Computed values

low-density a-InGaZnO$_{4}$ (ρ = 5.53 g/cm³), O atom (neighbours Ga at 1.83 Å (which has 4 O), Zn at 2.00 Å (5 O), In at 2.12 Å (4 O); 2.41 Å from the defect) at an O vacancy holding one H (charge 0; as H on metal; the missing O was bonded to 1 In and 2 Ga; nearest metals Ga at 1.7 Å, In at 2.3 Å, Ga at 2.5 Å, Ga at 3.5 Å and Zn at 3.6 Å) by HSE06 on r2SCAN geometries (remark: not checked against measurements; a learned potential made the glass; it may ionize in a larger cell; this form is never the stable one in HSE06) → ¹⁷O isotropic hyperfine coupling constant -52.9 MHz, smallest-magnitude ¹⁷O A-tensor principal component -42.8 MHz, oxygen-17 principal hyperfine parameter A of intermediate magnitude -43.0 MHz, ¹⁷O HFC tensor principal value of greatest magnitude -72.8 MHz